DFT results

## CaY4Pd5 (space group P4/mmm)
r²SCAN results
occupation n_4d per Y atom: 2.0
centre of gravity of the occupied Y 4d states with respect to the Fermi energy: -2.48 eV
occupation n_4d per Pd atom: 9.3
centre of gravity of the occupied Pd 4d states with respect to the Fermi energy: -3.34 eV

## weberite-type Sm3TaO7 (space group C2221)
r²SCAN results
DOS effective mass md* of the conduction band: 1.7 m_0
conduction band effective density of states Nc at 300 K: 5.7e+19 cm⁻³
energy of the next conduction band above the lowest one: 0.06 eV
hole effective mass: 2.0 m_0
density-of-states mass md* for holes: 2.4 m_0
effective density of states in the valence band at 300 K: 9.4e+19 cm⁻³

## Y2Rh3Ga (space group R-3m)
r²SCAN results
average net Bader charge per Y atom: 1.59 e
average net Bader charge per Rh atom: -1.10 e
average net Bader charge per Ga atom: 0.12 e

## Pd2PtIn (space group Pmmn)
r²SCAN results
resistivity–mean free path product along the worst axis: 14.7 ×10⁻¹⁶ Ω m²

## Mg2Co5P3 (space group Cmc21)
r²SCAN results
formation energy: -0.4 eV/atom

## Ti6Ni5Ga (space group P-1)
r²SCAN results
formation energy: -0.4 eV/atom

## BaCo2V2O8 (space group R-3)
r2SCAN+U results
occupation n_5p per Ba atom: 5.9
band center ε_5p − E_VBM of occupied Ba states: -11.25 eV
occupation n_3d per Co atom: 7.1
band center ε_3d − E_VBM of occupied Co states: -2.62 eV
occupation n_3d per V atom: 2.9
band center ε_3d − E_VBM of occupied V states: -3.88 eV

## CsBaSiO3(OH) (space group P21)
r²SCAN results
average Bader volume of Cs: 34.8 Å^3
average Bader volume of Ba: 27.2 Å^3
average Bader volume of H: 1.3 Å^3
average Bader volume of Si: 2.9 Å^3
average Bader volume of O: 18.3 Å^3